Computed values

* In2BP3 [I-4m2, No. 119]: SOGGA Hill shear modulus 38.76 GPa, polycrystalline Young's modulus (Hill) 101.4 GPa, C11 143.9 GPa, C12 41.83 GPa, C13 68.25 GPa, C33 157.6 GPa
* Co4Ga3Ge [P4/mmm, No. 123], ε = +1% along [110], all other strain components zero: PET-OMat-S (machine-learned potential) (remark: without LO-TO splitting) highest optical phonon frequency at Γ 230 cm⁻¹